crystal, symmetry, case, theory, remark, result
Ba3Zn2Sn2, C2/m, "Sr substituting for Ba (8-fold site), 1 in 12", DFT-r2SCAN, -, lattice parameter a 12.53 Å; unit-cell edge length b 5.076 Å; lattice constant c 8.258 Å; average distance from the dopant site to its 8 nearest neighbors 3.477 Å; lattice volume change on a per-atom basis -1.010 %
KCdN3O6, R3, "Sr substituting for K, 1 in 4", DFT-PBEsol, -, total spin moment m_s of the cell 1 μB; maximum spin magnetic moment on a single atom 0.057 μB
alpha-ZrNCl, -, "free-standing 2D crystal, 3 monolayers", r2SCAN+rVV10, -, hole effective mass m_h* harmonically averaged over directions 0.483 m0
Sn2ZrSSe5, Cm, "S-site N (N_S), 16.7% N substitution", HSE06+D3(BJ), -, calculated E_LUMO − E_HOMO 0.000 eV
Rh2Ir3, I4/mmm, "neutral vacant Rh site (Va_Rh), in the rhodium-rich limit, using a cell of 25 atoms", DFT-r2SCAN, -, defect formation enthalpy ΔH_f 1.97 eV
Al3TiN4, I4/mmm, -, PET-OMAD-S (machine-learned potential), -, volume 8.6 Å^3/atom
Cu5Co2, Immm, "(100) face, 6.1 Å thick film", MEAM (force field), -, specific surface energy 1.53 J/m²
Co3MoW2, Pmm2, -, DFT-HSE06, -, DOS within ~0.2 eV of E_F 0.685 states/eV per atom
PbBi2CdO6, R3, -, DFT-r2SCAN, -, calculated width of the largest electronic gap close to E_F 2.186 eV; calculated E_LUMO − E_HOMO 2.186 eV
Ca3PClI2, P4/mmm, -, DFT-r2SCAN, -, CBM effective mass 0.38 m0
MgSrGe, Pnma, "Ge-site P (P_Ge), substituted fraction x = 1/8", DFT-r2SCAN, "doubtful: the moment doesn't fit the electron count, so bands are partly filled on this k-mesh", total spin moment m_s of the cell 0.784 μB; maximum spin magnetic moment on a single atom 0.060 μB
SnGaMg6, P4/mmm, "neutral Ga antisite on the Mg site (Ga_Mg) (next to 4 Ga and 8 Mg), 32-atom supercell, referenced to the pure elements", DFT-r2SCAN, -, defect formation enthalpy ΔH_f -0.09 eV